(110) NbFeIrAl surface (F-43m), 6.4 Å thick film / PBEsol (remark: doubtful) / D(E) averaged from about 0.2 eV below to about 0.2 eV above EF 0.750 states/eV per atom / spin polarisation near the Fermi level -14.34 % / highest spin moment of any atom 1.583 μ_B
MnWN2 (P63/mmc), neutral W vacancy, 32-atom cell / HSE06 / D(E) averaged from about 0.4 eV below to about 0.4 eV above EF 0.167 states/eV per atom / spin polarisation near the Fermi level 86.21 % / highest spin moment of any atom 3.773 μ_B
Ca4Zn2N2BiSb (I4/mmm) / PBEsol / ΔHf -0.76 eV/atom
Rb6In5GeAs6 (P-1), middle pair / HSE06 (remark: doubtful: it includes the strain energy of another functional's geometry) / E(pair) − E(isolated defects) -0.141 eV
Mg3Pd4As (C2/m) / r²SCAN / D(E) averaged from about 0.4 eV below to about 0.4 eV above EF 0.318 states/eV per atom
Ba2CuO3 (Immm), Sb-for-Cu substitution, substitution level 1/5 / r²SCAN (remark: doubtful: the average over energy may be far from the value at the Fermi level itself, and can even change the other way) / D(E) averaged from about 0.4 eV below to about 0.4 eV above EF 0.116 states/eV per atom
RhPt2Zn (R-3m) / MACE-MPA-0 (machine-learned potential) / elastic constant C44 66.81 GPa / Poisson's ratio (Voigt–Reuss–Hill average) 0.337 / longitudinal wave velocity of the polycrystalline aggregate 4.527 km s⁻¹ / isotropic aggregate VS 2.243 km s⁻¹ / Debye temperature (elastic) 305.5 K
Hf2CN (I41/amd), P substituting for N, 1 in 8 / PBEsol / substitution energy E_sub 3.23 eV
Rb2FeI4 (P21), Br substituting for I (site 1 of 4), 1 in 16 / r²SCAN / theoretical largest energy gap near the Fermi level 0.914 eV / theoretical gap between the highest occupied and lowest unoccupied levels 0.858 eV
Ti2TaCo7Pt2 (P2/m) / r²SCAN / lattice constant a 5.204 Å / lattice parameter b 3.626 Å / lattice constant c 8.181 Å
Au3In3BiSb2 (P3m1), Pt substituting for Au (next to 4 In and 4 Sb), 1 in 12 / PBEsol (remark: doubtful) / D(E) averaged from about 0.4 eV below to about 0.4 eV above EF 0.426 states/eV per atom
IrNiO4 (P2/c), (001) surface, 10.0 Å film / PET-OMat-S (machine-learned potential) / E_surf 1.21 J/m2
URe2 (P63/mmc) / mBEEF (remark: doubtful: it includes the strain energy of another functional's geometry) / ΔHf 0.13 eV/atom
Pt2NiCu5 (Pmmm), neutral Cu vacancy defect (site 4 of 4), 32-atom cell, chemical potentials of the pure elements / PBEsol / formation energy E_f 1.48 eV
TeAsI (C2/m), P-for-As substitution, substitution level 1/12 / PBE0-1/3 / theoretical largest energy gap near the Fermi level 2.139 eV / theoretical gap between the highest occupied and lowest unoccupied levels 2.139 eV
Rh4Cu (R-3m) / HSE06 / D(E) averaged from about 0.2 eV below to about 0.2 eV above EF 0.775 states/eV per atom